tetragonal SrCaMg4In2O2 [P4/mmm, #123] (superlattice with 1/1 periodicity) was studied in MACE-MPA-0 (machine-learned potential), where its bulk modulus equals 54 GPa.